Compound; Space group; System; Theory; Nearest-neighbor Pb-Si distance (charge state +3) [Å]; Pb displacement from the ideal lattice site, charge state +3 [Å]; Nearest-neighbor Pb-Si distance (charge state +2) [Å]; Pb displacement from the ideal lattice site, charge state +2 [Å]; Nearest-neighbor Pb-Si distance (charge state +1) [Å]; Pb displacement from the ideal lattice site, charge state +1 [Å]
4H-SiC; P63mc; Pb on C's site, on the 2b site with 4 Si neighbours at a mean 1.88 Å; DD-RSH-CAM; 2.34; 0.10; 2.35; 0.09; 2.32; 0.05